bare α-quartz SiO₂(0001) surface, its dangling bonds closed by Si–O–Si bridges, with HCl added (7.0 per nm²), recoil ejection of HCl from the surface, kick along the outward normal to the group HCl as a whole, which has no covalent bonds to the surface and whose Cl is outermost, 1.44 nm² cell at 0 K
functional: RPBE on r2SCAN geometries
remark: not checked against measurements
energy required to fully detach neutral HCl without re-optimisation of either fragment: 0.06 eV

clean InN(000-1)-2×2 with In adatoms, reaction C3H8(g) → CH(CH3)2* + H* (dissociative adsorption; CH(CH3)2 goes to the In adatom and H to the N rest atom) at an adatom and the nearest rest atom (bare In and bare N), 1.30 nm² cell
functional: r2SCAN+rVV10
zero-point vibrational energy (ZPVE) correction to the barrier height, measured from the adsorbed state: -0.18 eV
ZPE correction to the apparent activation barrier, measured from the separated reactants: -0.17 eV
ZPE(adsorbed state before reaction) − ZPE(separated reactants): 0.01 eV
zero-point vibrational contribution to the energy of reaction, with the separated reactants as the zero of energy and the product as the final state: 0.03 eV